Calculations on Al substituting for Ga or In at the In0.5Ga0.5As/InP(001) interface (areal density 1.43 × 10¹⁴ cm⁻²) with DFT (r2SCAN) yield a segregation energy E_seg from the InP interior of -0.03 eV, a segregation energy E_seg from the In0.5Ga0.5As interior of -0.16 eV, a partition energy in In0.5Ga0.5As relative to InP of 0.14 eV and a change in the band offsets of In0.5Ga0.5As relative to InP of 0.01 eV.

Calculations on Al0.125Ga0.875Sb/AlAs0.125Sb0.875 on Al0.125Ga0.875Sb(001) with HSE06+SOC yield an E_c(AlAs0.125Sb0.875) - E_c(Al0.125Ga0.875Sb) of 0.342 eV, an E_v(Al0.125Ga0.875Sb) - E_v(AlAs0.125Sb0.875) of 0.445 eV, a theoretical bandgap of Al0.125Ga0.875Sb of 0.711 eV and a theoretical bandgap of AlAs0.125Sb0.875 of 1.499 eV.

With r²SCAN+rVV10, we obtain for C2/c SnNb2O6(100) on Pbca HfO2(011) an ideal work of separation (W_sep) of 0.99 J/m², a minimum atom–atom distance between film and substrate of 2.13 Å and an interface dipole barrier of 0.12 eV.

With DFT (r2SCAN), we obtain for a film of Ir3Nb on a-Al2O3 (remark: a learned potential made the glass) a metal work function after separation from the dielectric of 4.448 eV and a work per unit area to separate the interface without relaxation of 1.925 J/m².

With r²SCAN+rVV10, we obtain for CuPd(110) on LaScO3(001) (remark: this method failed a lab check: a work of adhesion's change between two substrates) a separation work of 1.45 J/m², an interfacial work of adhesion (bounded above by 2γ of the metal) of 1.45 J/m² and a contact angle θ of 105 °.

Calculations on Ir(001) on InTaO4(010) with r²SCAN+rVV10 yield an interfacial separation of 2.00 Å.

Experimentally, Fe on C (diamond) has a Schottky barrier for holes of 0.54 eV ((001) face, hydrogen-terminated surface, I-V). With r²SCAN+rVV10 with HSE06 band edges, we obtain for a film of Fe(110) on cubic C(110) (remark: this method failed a lab check: a barrier's change between two metals on one substrate) a Schottky barrier to the conduction band of 4.02 eV and a Schottky barrier to the valence band of 1.29 eV.

With r²SCAN+rVV10, we obtain for P63/mmc Zn(0001) on P43212 ZnP2(001) (remark: this method failed a lab check: work of separation) an ideal work of separation (W_sep) of 0.79 J/m².